Simulation summary

We ran HSE06+D3(BJ) on substitutional hafnium on the tin site in ZrSnS2Se2 (P-3m1) (1-in-4 replacement) (remark: doubtful: it includes the strain energy of another functional's geometry) and found that its ΔE_sub is -3.20 eV.

We ran OFR2 on substitutional gold on the zinc site in Zn2SbNi3O8 (R-3m) (1-in-4 replacement) (remark: not the ground state; doubtful: it includes the strain energy of another functional's geometry) and found that its ΔE_sub is 4.19 eV.